compound	system	method	remark	result
Ti substituting for Al at the Σ9 (221)[1-10] symmetric tilt grain boundary in CsCl-type NiAl	one solute atom per 0.74 nm²	DFT-PBEsol	not checked against measurements	segregation energy from a substitutional site in bulk NiAl (negative if bound) (most stable site) -0.46 eV
Cu substitution for Ni at the coincidence-lattice interface between NiAl(110) and O-terminated α-quartz SiO2(0001)	solute on an Ni site 1.3 Å from the interface, one per 1.74 nm², 15:8 cell match, 30° rotation, SiO2 strain 2.9% and 0.8%	DFT-r2SCAN	not checked against measurements; an idealized interface, with no sites tried inside the SiO2; the partner has distorted	segregation energy from a substitutional site in bulk NiAl (negative if bound) -0.71 eV